Calculated properties

When MoO2Cl2 adsorbed on a full inhibitor layer of HCOOH (bound by HCOOH + OH* → CHO2* + H2O; 4.1 per nm²), less one molecule per cell, on amorphous SiO2 with 4.1 OH per nm² (1.45 nm² cell) is calculated with transition-state theory on ωB97M-V//r²SCAN+rVV10 (remark: not checked against measurements; one patch of a glass that a learned potential made; the slab has a lower form; with estimated vibrations), the Arrhenius activation energy for molecular desorption (400 °C) is 1.05 eV, the common logarithm of k_des in s⁻¹ for the molecularly adsorbed species leaving intact at 250 °C is 7.8, the common logarithm of k_des in s⁻¹ for the molecularly adsorbed species leaving intact at 400 °C is 10.1 and the common logarithm of k_des in s⁻¹ for the molecularly adsorbed species leaving intact at 550 °C is 11.5.